DFT results

compound, method, remark, result
"interface of β-Al0.75Ga1.25O3 with β-Al0.25In0.5Ga1.25O3, pseudomorphic on β-Ga2O3(010)", a dielectric-dependent hybrid + spin-orbit coupling, -, electron barrier from the first layer into the second -1.099 eV; theoretical first layer's gap 5.781 eV; theoretical second layer's gap 4.582 eV
"interface of Si0.0625Ge0.9375 with Hg0.125Zn0.875Se, pseudomorphic on Ge(110)", HSE06 + spin-orbit coupling, this method failed a lab check: barrier for electrons, electron barrier from the first layer into the second -0.090 eV
"interface of Al0.25Ga0.75As0.9375P0.0625 with GaAs0.3125P0.6875, pseudomorphic on GaAs(001)", HSE06 + spin-orbit coupling, -, electron barrier from the first layer into the second -0.027 eV; hole barrier from the first layer into the second 0.011 eV; theoretical first layer's gap 1.672 eV; theoretical second layer's gap 1.656 eV
"interface of AlAs0.5625Sb0.4375 with InP, pseudomorphic on InP(001)", HSE06 + spin-orbit coupling, -, electron barrier from the first layer into the second -0.554 eV; hole barrier from the first layer into the second 0.386 eV; theoretical first layer's gap 1.553 eV; theoretical second layer's gap 1.384 eV
"interface of KNbO3 with PbSnO3, pseudomorphic on KTaO3(001)", a dielectric-dependent hybrid + spin-orbit coupling, this method failed a lab check: barrier for electrons, electron barrier from the first layer into the second 0.692 eV
"interface of AlAs0.75Sb0.25 with Ge, pseudomorphic on ZnSe0.9375Te0.0625(110)", HSE06 + spin-orbit coupling, this method failed a lab check: barrier for electrons, electron barrier from the first layer into the second 0.079 eV
"interface of Ca0.5Pb0.5Zr0.25Ge0.75O3 with AgNbO3, pseudomorphic on Ca0.5Pb0.5Zr0.25Ge0.75O3(001)", a dielectric-dependent hybrid + spin-orbit coupling, this method failed a lab check: barrier for electrons, electron barrier from the first layer into the second -1.670 eV
"interface of Ba0.5Pb0.5Zr0.25Hf0.75O3 with SrHfO3, pseudomorphic on SrHfO3(001)", a dielectric-dependent hybrid + spin-orbit coupling, this method failed a lab check: barrier for electrons, electron barrier from the first layer into the second 1.358 eV
"interface of InAs0.625P0.375 with In0.1875Al0.8125As, pseudomorphic on InP(001)", HSE06 + spin-orbit coupling, -, electron barrier from the first layer into the second 0.776 eV; hole barrier from the first layer into the second 0.280 eV; theoretical first layer's gap 0.697 eV; theoretical second layer's gap 1.753 eV
"interface of CdSe with Hg0.3125Zn0.6875Te, pseudomorphic on GaSb(001)", HSE06 + spin-orbit coupling, -, electron barrier from the first layer into the second 0.688 eV; hole barrier from the first layer into the second -0.961 eV; theoretical first layer's gap 1.388 eV; theoretical second layer's gap 1.115 eV
Ge/Si0.34375Ge0.65625 on Ge(110), HSE06 + spin-orbit coupling, -, electron barrier from the first layer into the second -0.037 eV; hole barrier from the first layer into the second 0.223 eV; theoretical first layer's gap 0.716 eV; theoretical second layer's gap 0.902 eV
Al0.6875Ga0.3125N/Al0.9375Ga0.0625N on AlN(0001), HSE06 + spin-orbit coupling, -, electron barrier from the first layer into the second 0.425 eV; theoretical first layer's gap 4.797 eV; theoretical second layer's gap 5.474 eV
Al0.75Ga0.25P/AlP on Al0.75Ga0.25P(001), HSE06 + spin-orbit coupling, -, electron barrier from the first layer into the second -0.148 eV; hole barrier from the first layer into the second 0.145 eV; theoretical first layer's gap 2.242 eV; theoretical second layer's gap 2.239 eV
LaScO3/K0.5Na0.5NbO3 on CaZrO3(001), a dielectric-dependent hybrid + spin-orbit coupling, this method failed a lab check: barrier for electrons, electron barrier from the first layer into the second -3.084 eV
In0.1875Al0.8125N/In0.0625Al0.1875Ga0.75N on GaN(0001), HSE06 + spin-orbit coupling, -, electron barrier from the first layer into the second -0.290 eV; theoretical first layer's gap 3.668 eV; theoretical second layer's gap 3.314 eV
"interface of In0.4375Al0.5625As with In0.5625Al0.4375As, pseudomorphic on In0.375Ga0.625As(001)", HSE06 + spin-orbit coupling, -, electron barrier from the first layer into the second -0.179 eV; hole barrier from the first layer into the second -0.109 eV; theoretical first layer's gap 1.608 eV; theoretical second layer's gap 1.320 eV